formula  symmetry  system  functional  result
gallium(III) nitride  P6_3mc  ordered alloy with Sc on 1 of 4 Ga sites, hexagonal wurtzite, P3m1-symmetric Ga3ScN4 cell with no net charge, containing pure Sc (0001) atomic layers, stretched along [0001], free of lateral and shear stress  r2SCAN  bond distance r_Sc–N (bond with the largest elongation, ε_tensile = 0%) 2.133 Å; bond distance r_Sc–N (bond with the largest elongation, ε_tensile = 1%) 2.145 Å; bond distance r_Sc–N (bond with the largest elongation, ε_tensile = 2.5%) 2.165 Å; bond distance r_Sc–N (bond with the largest elongation, ε_tensile = 5%) 2.206 Å; bond distance r_Sc–N (bond with the largest elongation, ε_tensile = 7.5%) 2.258 Å; bond distance r_Sc–N (bond with the largest elongation, ε_tensile = 10%) 2.319 Å
gaseous GaMeBr2⁺  -  doublet, cation of: dibromo(methyl)gallium  ωB97X-D3(BJ)  Ga–C distance 1.918 Å; Ga–Br distance (center to ligand) 2.325 Å; angle between two Ga–Br bonds 78 °; angle Br-Ga-C 141 °